gas-phase dissociative electron attachment e⁻ + Cu(CO)2 → Cu(CO)⁻ (as loosely held pieces) + CO / ωB97M-V//ωB97X-D3(BJ) (remark: not checked against measurements; a ground state's spin is unsure) / thermochemical threshold energy at 0 K 0.18 eV
dissociative electron attachment to gas-phase AuF3 yielding F⁻ and AuF2 / CCSD(T)//ωB97X-D3(BJ) (remark: not checked against measurements) / thermochemical threshold energy at 0 K -1.44 eV
gas-phase ion-pair formation e⁻ + WF6(SMe2) → WF6⁻ + Me2S⁺ + e⁻ / r2SCAN-D4//ωB97X-D3(BJ) (remark: not checked against measurements) / thermochemical threshold energy at 0 K 5.93 eV
electron-induced dipolar dissociation of gaseous GeH(NH2)2 into GeH(NH2)⁺ and NH2⁻ / ωB97M-V//ωB97X-D3(BJ) (remark: not checked against measurements) / thermochemical threshold energy at 0 K 9.83 eV
the gas-phase dissociative electron attachment e⁻ + ZrCl2(NH2)2 → ZrCl2(NH2)⁻ + NH2 / ωB97M-V//ωB97X-D3(BJ) (remark: not checked against measurements) / thermochemical threshold energy at 0 K 3.30 eV
dissociative ionization of gaseous GaCl2(NH3) to GaCl2⁺ + NH3 + 2e⁻ by electron impact / B2GP-PLYP-D3(BJ)//ωB97X-D3(BJ) (remark: not checked against measurements) / thermochemical threshold energy at 0 K 9.04 eV
gas-phase ion-pair formation e⁻ + Te(iPr)Cl → Te(iPr)⁺ + Cl⁻ + e⁻ / ωB97M-V//ωB97X-D3(BJ) (remark: not checked against measurements) / thermochemical threshold energy at 0 K 7.20 eV
gas-phase reaction e + CH2Br → CH2 + Br⁺ + 2e / CCSD(T)//ωB97X-D3(BJ) (remark: not checked against measurements) / thermochemical threshold energy at 0 K 15.01 eV
gas-phase dissociative electron attachment e⁻ + RhCp(C2H4)2 → Rh(C2H4)2⁻ + Cp / ωB97M-V//ωB97X-D3(BJ) (remark: not checked against measurements) / thermochemical threshold energy at 0 K 2.43 eV
electron-induced dipolar dissociation of gaseous BHCl into Cl⁻ and BH⁺ / PBE0-D3(BJ)//ωB97X-D3(BJ) (remark: not checked against measurements) / thermochemical threshold energy at 0 K 10.78 eV
the gas-phase dissociative electron attachment e⁻ + MoO2(NEt2) → MoO2 + NEt2⁻ / B2GP-PLYP-D3(BJ)//ωB97X-D3(BJ) (remark: not checked against measurements) / thermochemical threshold energy at 0 K 3.37 eV
gas-phase dissociative electron attachment e⁻ + ZrEt → Zr + C2H5⁻ / PBE0-D3(BJ)//ωB97X-D3(BJ) (remark: not checked against measurements; a ground state's spin is unsure; an atom's spin-orbit lowering may be too small) / thermochemical threshold energy at 0 K 2.87 eV
the gas-phase ion-pair formation e⁻ + TiCl2I → TiClI⁺ + Cl⁻ + e⁻ / r2SCAN-D4//ωB97X-D3(BJ) (remark: not checked against measurements) / thermochemical threshold energy at 0 K 8.83 eV
electron-induced dipolar dissociation of gaseous SbCl2(NCO) into Cl⁻ and SbCl(NCO)⁺ / PBE0-D3(BJ)//ωB97X-D3(BJ) (remark: not checked against measurements) / thermochemical threshold energy at 0 K 8.00 eV
the gas-phase dissociative ionization e⁻ + Hdmae → CH2NMe2⁺ + CH2OH + 2 e⁻, parent molecule: 2-dimethylaminoethanol / CCSD(T)//ωB97X-D3(BJ) / thermochemical threshold energy at 0 K 8.87 eV
the gas-phase dissociative ionization e⁻ + InMe3(thf) → InMe3 + THF⁺ + 2 e⁻, thf: tetrahydrofuran / r2SCAN-D4//ωB97X-D3(BJ) (remark: not checked against measurements) / thermochemical threshold energy at 0 K 9.50 eV